DFT results

| formula | space group | expt. | theory | result |
|---|---|---|---|---|
| alpha-RuP₄ | #14 | density = 4.86 g/cm³ (r (CdP4 type), 298 K, X-ray density) | r²SCAN | shear elastic modulus 115 GPa; Young's modulus of elasticity 277 GPa; ν 0.21; crystallographic density Dx 4.82 g/cm3; bulk modulus B 157 GPa; universal anisotropy factor AU 0.36 |
| Ni3Ir2Ga3 | Cmmm | - | r²SCAN | imaginary part of the interband dielectric function at 0.5 eV 58; imaginary part of the interband dielectric function at 0.75 eV 48; imaginary part of the interband dielectric function at 1 eV 39; imaginary part of the interband dielectric function at 1.25 eV 37; imaginary part of the interband dielectric function at 1.5 eV 31; imaginary part of the interband dielectric function at 2 eV 23 |
| ZnCo(HPO₃)₂·5H₂O | #2 | - | r2SCAN+U | bulk elastic modulus 28 GPa |
| TiBi₂O₅ | #62 | - | HSE06 | calculated lowest direct bandgap 4.00 eV; calculated fundamental gap including spin–orbit effects 3.39 eV; calculated direct band gap with SOC 3.67 eV |
| SrMgNi4 | F-43m | - | r²SCAN | reflectivity at 450 nm 48 %; reflectivity at 550 nm 60 %; reflectivity at 633 nm 62 %; reflectivity at 650 nm 63 % |
| KCrTeO6 | P312 | - | r²SCAN | size of the O NMR quadrupolar coupling CQ 4.90 MHz; highest O NQR frequency 1.39 MHz |
| AuK₄Br₂Cl | #10 | - | r2SCAN+rVV10 | average net Bader charge per K atom 0.83 e; average net Bader charge per Au atom -0.79 e; average net Bader charge per Br atom -0.83 e; average net Bader charge per Cl atom -0.86 e |
| Zn(HSeO₃)₂·2H₂O | #14 | - | r2SCAN+rVV10 | elastic stiffness constant C44 29.4 GPa; elastic stiffness constant C55 11.8 GPa; elastic stiffness constant C66 24.9 GPa; elastic stiffness constant C15 -6.0 GPa; elastic stiffness constant C25 -8.1 GPa; elastic stiffness constant C35 -6.9 GPa |
| Zn₂Ag₅Ca₂ | #123 | - | r²SCAN | reflectivity at 450 nm 76 %; reflectivity at 550 nm 78 %; reflectivity at 633 nm 82 %; reflectivity at 650 nm 83 % |
| Sn₂MnTlCl₈ | #2 | - | r2SCAN+U+rVV10 | net magnetic moment μ 0.33 μB per atom |
| K3PmDy2O6 | C2/m | - | r²SCAN | shortest Dy–O distance 2.31 Å; shortest Pm–O distance 2.38 Å; shortest K–O distance 2.75 Å |
| AuAg | #141 | - | r²SCAN | reflectivity at 450 nm 38 %; reflectivity at 550 nm 89 %; reflectivity at 633 nm 92 %; reflectivity at 650 nm 93 % |
| Sr2YbReO6 | Fm-3m | - | r²SCAN | Sr-site Vzz 0.41 ×10²¹ V/m²; η of the EFG at Sr 0.00; size of the Sr NMR quadrupolar coupling CQ 3.05 MHz; highest Sr NQR frequency 0.508 MHz; O-site Vzz 1.97 ×10²¹ V/m²; η of the EFG at O 0.00 |
| AuBaSb₃ | #11 | - | r2SCAN+rVV10 | absorption cross section per unit volume of a small sphere in water from 400 to 700 nm 13 μm²/μm³; absorption cross section per unit volume of a small sphere in water from 700 to 1350 nm 4.0 μm²/μm³ |
| LaCu3Rh4O12 | Im-3 | - | r2SCAN+U | spontaneous magnetization 0.33 T; electron spin polarisation at εF -89 % |
| MoBa₂O₄ | #71 | - | r2SCAN+U | largest sphere-integrated spin magnetisation 1.08 Bohr magnetons |
| SnIn₇Ba₂ | #115 | - | r²SCAN | Ba 5p PDOS per atom integrated over occupied states 6.0; mean energy of the filled barium 5p states measured from the Fermi level -14.53 eV; In 5s PDOS per atom integrated over occupied states 1.2; mean energy of the filled indium 5s states measured from the Fermi level -5.80 eV; In 5p PDOS per atom integrated over occupied states 2.2; mean energy of the filled indium 5p states measured from the Fermi level -3.00 eV |
| Tm₂ErNa₃S₆ | #12 | - | r²SCAN | formation energy -2.15 eV atom⁻¹ |
| CsHSO₄ | #14 | - | r²SCAN | hole effective mass at 8° from the c axis 24 m₀ |
| PtRhLa₃ | #11 | - | r²SCAN | Pt 5d PDOS per atom integrated over occupied states 8.9; mean energy of the filled platinum 5d states measured from the Fermi level -3.45 eV |
| metastrengite (FePO₄·2H₂O) | - | - | r2SCAN+U | hole eff. mass (8° from a) 3.1 m₀; hole mass along the b-axis 8.7 m₀; hole eff. mass (8° from ab-plane normal) 9.2 m₀ |
| CoY₃Si₂ | #62 | - | r²SCAN | electronic DOS at the Fermi energy 0.50 per eV per atom |
| Ba₂Be₂O₇B₂ | #188 | - | r²SCAN | hole eff. mass (ab plane) 13 m₀; effective mass of holes in the c direction 26 m₀ |
| Pd4In3Ga | R3 | - | r²SCAN | CIE L* 83; colour parameter a* -1; b* (CIELAB color) 8; colour coordinate C* (CIELAB) 8 |